With r2SCAN, we obtain for face-centered cubic molybdenum a density of states within about 0.2 eV of the Fermi energy of 1.200 states/eV per atom, a ⟨v_F⟩ of 5.559 10⁵ m/s and a structural energy difference ΔE relative to the bcc phase of 485.1 meV/atom.
Calculations on Fe1 Ir4 Si2 in R3̄m, #166 with PBEsol yield a magnetization M of 0.5 μ_B/atom.
Calculations on V2MoSe4Te2 in P3m1 with HSE06 (remark: doubtful: it includes the strain energy of another functional's geometry) yield a formation energy from the elements of -0.7 eV/atom.
Calculations on La1 Mg2 O6 Ta1 in C2/m, #12 with HSE06 (remark: doubtful) yield a reciprocal of the direction-averaged inverse hole effective mass of 1.610 m0.
With rev-vdW-DF2, we obtain for O2 S3 Sb3 in I4/mmm, #139 (ε_biax = -4.5% in the (001) plane) a direction-averaged in-plane stress σ_ip (positive for tension) of -10.19 GPa.
Calculations on Sn4Se5Te3 in P3m1 (on the lattice of W4Se5Te3) with vdW-DF2 yield a density of states within about 0.4 eV of the Fermi energy of 0.564 states/eV per atom.
Calculations on Mo2 S1 Te3 in P3m1, #156 (P3m1 configuration, 22% heteroatomic pairs) with LDA yield a cell volume per atom of 22 Å^3/atom.
With r2SCAN, we obtain for Br1 La1 O2 Sn1 in I4mm, #107 a c13 of 16.60 GPa, a c33 of 15.30 GPa, a c44 of 24.03 GPa, a Hill-averaged Poisson ratio of 0.177, a longitudinal wave speed c_L in a polycrystal of 3.288 km/s and a transverse elastic wave velocity in the polycrystal of 2.060 km/s.
With r2SCAN, we obtain for Li4CdN2 in C2/m (+1.2% biaxial strain in the (0001) plane) a cell volume per atom of 11 Å^3/atom.
Calculations on Ni3GeSi2 in Pmm2 (+4.5% shear strain between [001] and [100]) with PBEsol yield a density of states within about 0.4 eV of the Fermi energy of 0.300 states/eV per atom, an energy difference ΔE with respect to the unstrained lattice of 8.484 meV/atom and a shearing stress of 5.024 GPa.
With HSE06+D3, we obtain for sulfur in C2/c, #15 (ε_biax = -0.75% in the (100) plane) a maximum distance from S to its first-shell neighbors of 2.055 angstrom and a (100) out-of-plane strain of 0.408 %.
With LAK, we obtain for Bi1 Ca1 In2 in P4/mmm, #123 a formation energy from the elements of -0.3 eV/atom.
Calculations on GaAl2As3 in P3m1 (+3.6% biaxial strain in the (0001) plane, other dimensions held) with MGGAC yield a m_e* of 0.20 m0.
Measurements on unstrained ZrS3 (ZrSe3 type, P21/m) find a smallest direct gap of 2.57 eV (single crystal, E perpendicular to b, optical absorption). Calculations on zirconium trisulfide in Cmcm, #63 (+1.5% uniaxial strain parallel to [001]) with r²SCAN+D3(BJ) yield a theoretical lowest direct band-gap energy E_dir of 1.331 eV.
Calculations on Cu1 I1 O2 Sr2 in R3̄m, #166 (ε_biax = -0.8% in the (0001) plane) with HSE06 yield a cell volume per atom of 24 Å^3/atom.
With r2SCAN, we obtain for Ba4 Co4 Ge3 Si1 in I4mm, #107 (ε_biax = -0.5% in the (001) plane) a cell volume per atom of 27 Å^3/atom.
With Stillinger-Weber (force field), we obtain for S1 Te5 Zn6 in P3m1, #156 a cell volume per atom of 27 Å^3/atom.
With HSE06, we obtain for Au1 Ca2 Ga1 Se4 in I4̄2m, #121 a theoretical electronic band gap of 1.6 eV.
With HSE12, we obtain for Au1 Pt3 Y2 in P4mm, #99 (fixed Y₂AuAg₃ cell) a theoretical electronic band gap of 0.0 eV.
With HISS, we obtain for Ba4 Ni1 in Pm3̄m, #221 a density of states within about 0.2 eV of the Fermi energy of 0.726 states/eV per atom, an arithmetic mean of the Voigt and Reuss shear moduli of 8.17 GPa, a Hill Young's modulus E_H of 20.32 GPa, a c11 of 21.58 GPa, a c12 of 8.97 GPa and a c44 of 9.72 GPa.
With CHGNet 0.3.0 (machine-learned potential), we obtain for Br2 Cl4 Rb2 Te1 in I4/mmm, #139 (-0.8% uniaxial strain parallel to [110]) a cell volume per atom of 34 Å^3/atom.
With PBEsol, we obtain for Ni5 Pd1 Pt4 in P4/mmm, #123 a cell volume per atom of 13 Å^3/atom.
With HSE12s, we obtain for epsilon-ditungsten carbide (+1.6% uniaxial strain parallel to [0001]) a density of states within about 0.2 eV of the Fermi energy of 0.486 states/eV per atom.
With SevenNet-l3i5 (machine-learned potential), we obtain for RbKAgSb in P-6m2 (remark: without LO-TO splitting) a highest phonon wavenumber at q = 0 (without LO–TO splitting) of 128 cm-1.
Calculations on O12 Sr4 Ti1 Zr3 in P4/mmm, #123 (P = 2 GPa) with rigid-ion Morse (force field) yield a cell volume per atom of 14 Å^3/atom.
Calculations on F5 Sn1 V1 in Immm, #71 (↑↓↑↓ spin stacking of (110) planes) with r2SCAN yield a magnetization M of 0.0 μ_B/atom.
With HSE06, we obtain for Al2 Au3 Pd1 Zr2 in P3m1, #156 a theoretical electronic band gap of 0.0 eV.
Calculations on Cr1 Hf1 Pt6 in P4/mmm, #123 with MACE-MPA-0 (machine-learned potential) yield a wavenumber of the lowest-lying optical phonon at the Brillouin zone centre (negative if imaginary) of 82.60 cm-1.
Calculations on Pu1 Sn2 in Cmmm, #65 with PBEsol yield a mass density of 10.72 g/cm³, a nearest-neighbor distance averaged over all atoms of 3.017 angstrom, a lattice parameter a of 5.272 angstrom, a length of lattice vector b of 8.622 angstrom, a c of 3.281 angstrom and a ⟨d⟩ from the Sn site to its 11 NNs of 3.249 angstrom.
Calculations on Ba1 Se1 Sr3 Te3 in Amm2, #38 (ε_biax = +1% in the (010) plane) with HSE06 (remark: doubtful) yield a m_e* of 0.37 m0.
With r2SCAN, we obtain for Pd5 Pt2 in C2/m, #12 (ε_biax = -2% in the (001) plane) a maximum distance from Pd to its first-shell neighbors of 2.859 angstrom and a (001) out-of-plane strain of 3.020 %.
Calculations on CrAsS4 in C2/m (started as C2/m (form 2)) with LDA yield a magnetization M of 0.4 μ_B/atom.